formula, symmetry, case, method, remark, result
rhombohedral Ni3CuRhTa, #160, -, r2SCAN meta-GGA, -, volume 12 Å³ per atom
Co4Fe2AlGa, P4/mmm, 1 + 1 superlattice, PBEsol+SOC, -, "density of states within about 0.4 eV of the Fermi level 0.504 states/eV per atom; largest spin moment on one atom 2.726 μB; largest orbital moment on one atom, in size 0.051 μB"
FeCoNi3, R3m, -, r2SCAN meta-GGA, -, magnetic moment 1.3 μB per atom
SnAt2, -, "isolated sheet, bilayer, 180° twist, At on top of Sn", MGGAC, -, computed smallest direct gap 2.070 eV
orthorhombic Rh2MnYLa, #59, superlattice period 2 + 2, BEEF-vdW, -, density of states within about 0.4 eV of the Fermi level 0.804 states/eV per atom; spin polarisation near the Fermi level -27.64 %; largest spin moment on one atom 3.679 μB
trigonal Cu4Pd6ZnMg, #164, superlattice period 1 + 1, DFT-LDA, -, density of states within about 0.4 eV of the Fermi level 0.271 states/eV per atom
trigonal Ti3Zr3CN2, #162, superlattice period 2 + 2, HISS, "doubtful: the cells may be in different spin or electronic states, so their differences needn't come from the stated change", density of states within about 0.4 eV of the Fermi level 0.488 states/eV per atom; spin polarisation near the Fermi level 6.16 %; largest spin moment on one atom 0.044 μB
monoclinic CdZnCa2P2, #8, superlattice period 1 + 1, optB88-vdW, doubtful: it includes the strain energy of another functional's geometry, formation energy -0.8 eV per atom
monoclinic TiZrTe4, #12, -, OFR2, -, density of states within about 0.4 eV of the Fermi level 0.425 states/eV per atom
orthorhombic NiTlCsSe2, #44, -, DFT (PBEsol), -, formation energy -0.5 eV per atom
Cd4SeTe3, R3m, -, DFT (PBEsol), -, onset of strong absorption (10 per μm) 2.027 eV; reflectance at 589 nm 30.26 %; refractive index at 589 nm 3.358; extinction coefficient at 589 nm 0.518; refractive index at 193 nm 1.407; extinction coefficient at 193 nm 2.257
rhombohedral ErKO2, #166, -, DFT-LDA, -, computed band gap 0.0 eV
tetragonal SiGeO4, #82, superlattice period 1 + 1, LAK, -, electron effective mass 0.50 electron masses
orthorhombic PtPdMo, #65, superlattice period 1 + 1, r2SCAN+SOC, -, volume 15 Å³ per atom
monoclinic BiSbNb2O8, #8, superlattice period 1 + 1, MS0, -, onset of strong absorption (10 per μm) 3.563 eV; reflectance at 589 nm 20.82 %; refractive index at 589 nm 2.679; extinction coefficient at 589 nm 0.000; refractive index at 193 nm 1.947; extinction coefficient at 193 nm 1.866
orthorhombic AuNi2Y2, #65, -, r2SCAN meta-GGA, -, formation energy -0.6 eV per atom